Computed values

anatase TiO₂ (No. 141), Ti-site vacancy (V_Ti), charge -1, spin 1/2, about Cs symmetry, nucleus: Ti with 6 O at 1.80 to 2.23 Å, 3.18 Å from the atom with the most spin by PBEsol on HSE06 geometries (remark: this charge is never the stable one; the state is in doubt) => isotropic HFCC of titanium-47 1.03 MHz, dipolar hyperfine constant T for ⁴⁷Ti (A∥ = a_iso + 2T) -0.04 MHz, quadrupole coupling constant eQV_zz/h for titanium-47 30.9 MHz, net unpaired spin inside the atomic Voronoi polyhedron -0.004 electrons